DFT (r2SCAN) predicts that Sn2ZnHgP4 (space group #82) has a crystallographic density Dx of 5.432 g cm⁻³, an average nearest-neighbor distance ⟨dNN⟩ of 2.445 angstrom, a unit-cell edge length a of 5.775 angstrom, a lattice parameter c of 11.50 angstrom and a mean P-site bond distance (CN = 4) of 2.499 angstrom.
DFT (r2SCAN) gives Lu3ScZn2In2 (space group I4mm) a crystallographic density Dx of 8.769 g cm⁻³, an average nearest-neighbor distance ⟨dNN⟩ of 3.005 angstrom, a unit-cell edge length a of 4.960 angstrom, a lattice parameter c of 14.32 angstrom, a mean separation ⟨d⟩ between scandium and its 13 closest neighbors of 3.199 angstrom and a mean separation ⟨d⟩ between lutetium and its 13 closest neighbors of 3.222 angstrom.
DFT (r2SCAN) predicts that Hg2SnPbAs4 (space group I-42m) has a crystallographic density Dx of 7.263 g cm⁻³, an average nearest-neighbor distance ⟨dNN⟩ of 2.657 angstrom, a unit-cell edge length a of 6.161 angstrom, a lattice parameter c of 12.37 angstrom and a mean Pb-site bond distance (CN = 4) of 2.757 angstrom.
DFT (r2SCAN) predicts that B3AlAsSb3 (space group #156) has a crystallographic density Dx of 5.342 g cm⁻³, an average nearest-neighbor distance ⟨dNN⟩ of 2.265 angstrom, a unit-cell edge length a of 3.743 angstrom, a lattice parameter c of 12.80 angstrom and a mean B-site bond distance (CN = 4) of 2.265 angstrom.